Simulation summary

1. Ag₃NbS₄ (space group P4̄3m, No. 215): DFT (PBEsol) static ε_r 5.7
2. matlockite-type SrFI: DFT (PBEsol) static ε_r 7.8